DFT results

Crystal & System & Method & Result \\
\hline
CH$_{3}$C(CH$_{2}$)C(CH$_{3}$)CH$_{3}$ adsorbate on Ru(10-15) & - & rev-vdW-DF2 & net Bader charge on the adsorbate -0.30 e; work function change on adsorption (one adsorbate per 1.35 nm²) -0.69 eV; highest harmonic wavenumber of the adsorbate 3065 cm-1 \\
BCl$_{3}$ adsorption on Si(100)-2×1 with a single Cl on each atom of every dimer & associative (non-dissociative) adsorption at 0.85 nm⁻² & r2SCAN+rVV10 & net Bader charge on the adsorbate 0.00 e; vacuum level shift on adsorption 0.04 eV \\